{"compound": "cubic Al", "space_group": "Fm-3m", "system": "silver atoms randomly occupying aluminum lattice sites, 5.8 defects per 100 lattice sites", "method": "PBEsol", "minimum Ag–Ag nearest-neighbor distance [Å]": 2.90, "minimum Ag–Al nearest-neighbor distance [Å]": 2.80, "minimum Al–Al nearest-neighbor distance [Å]": 2.81}